{"compound": "pseudomorphic Ag on Re(0001)", "method": "r2SCAN+rVV10", "biaxial misfit strain relative to the film's own fcc (111) plane (tensile positive) [%]": -4.6}
{"compound": "epitaxial Rh film lattice-matched in plane to bare cubic TaN(100)", "system": "coverage of 1 monolayer", "method": "r2SCAN+rVV10", "remark": "depends on the slab's thickness, as the crystal is unstable; includes a change of the substrate itself; a soft, vacancy-free slab, unlike the real crystal; the slab's layers can slide, which moves energies by 0.2 eV", "vacuum level relative to the Fermi level [eV]": 4.42, "minimum interatomic distance between the first monolayer and substrate N [angstrom]": 2.08, "average Bader charge of the first-layer atoms [e]": -0.38, "abs(ms) per atom in the topmost layer, Hirshfeld partitioning [μ_B]": 0.55, "first moment of the top layer's d-projected DOS relative to EF [eV]": -1.88}
{"compound": "the reaction SiCl2F2* → SiCl2F* + F* on Ni/Si-terminated NiSi(111)", "method": "optB88-vdW//rev-vdW-DF2", "remark": "the same calculation in rev-vdW-DF2 missed its lab check; the saddle is mainly another motion than the bond's breaking", "ETS − EIS, with the adsorbed reactant as initial state [eV]": 0.72, "transition-state energy relative to the gas-phase reactant [eV]": 0.29}
{"compound": "tetragonal GeO2", "system": "chlorine replacing oxygen", "method": "r2SCAN with HSE06 band edges", "remark": "a further charge may be stable; this method missed its lab check", "maximum stable charge state [e]": 1, "lowest value of q among the stable charge states [e]": 0.00}
{"compound": "one Rh atom on free-standing monolayer 1H-MoS2 with one S vacancy in the upper face, at 6% biaxial tension", "method": "RPBE on r2SCAN+rVV10 geometries", "remark": "the same calculation in r2SCAN+rVV10 missed its lab check", "E_ads at the most favorable site, referenced to the isolated atom, positive for binding [eV]": 4.39, "energy at the penetration transition state, referenced to the free atom [eV]": -2.90, "ΔE at the most stable site, relative to an adatom on the defect-free sheet [eV]": -1.62, "energy relative to an adatom on the pristine sheet at the transition state for passing through [eV]": -0.13}
{"compound": "the aqueous equilibrium [Al(C5H7O2)(H2O)4]²⁺ ⇌ [Al(C5H7O2)(OH)(H2O)3]⁺ + H⁺", "system": "ligand, in any protonation state: acetylacetonate", "method": "ωB97M-V/SMD//B3LYP-D4 with 12 explicit outer waters", "remark": "this method missed its lab check; the method's mean absolute error on like measurements is 1.6 log units", "pKa value at 25 °C": 7.7, "ΔrG° at 25 °C [kJ mol⁻¹]": 43.7}
{"compound": "amorphous TiO2 surface bearing 4.1 OH groups per nm²", "system": "inhibitor layer of acetic acid (bound by AcOH + OH* → C2H3O2* + H2O), A = 1.46 nm², θ = 0.7 molecules nm⁻²", "method": "r2SCAN+rVV10", "remark": "one patch of a glass that a learned potential made", "mean interatomic distance of the O-Ti bonds to the surface [angstrom]": 2.02, "mean charge of a molecule's largest adsorbed fragment from Bader analysis [e]": -0.62, "change in the surface-normal dipole moment per cell compared with the uninhibited surface, positive if its positive end is on the vacuum side [e Å]": 0.30}
{"compound": "amorphous InGaZnO_x (In/Ga/Zn molar ratio 1/2/1)", "system": "O atom (bonded to 1 In and 2 Ga; 3.64 Å from the defect) at interstitial H (charge -1; as a hydroxyl; nearest metals Ga at 2.4 Å, In at 2.5 Å, Ga at 2.8 Å, Ga at 2.9 Å and In at 3.0 Å)", "method": "HSE06 on r2SCAN geometries", "remark": "such values missed their lab check; a learned potential made the glass; it may ionize in a larger cell; metals trap two of the electrons, and in HSE06 such forms are almost never as stable as charge +1; includes a lasting rearrangement of the glass", "¹⁷O quadrupole coupling constant (C_Q) [MHz]": 5.04}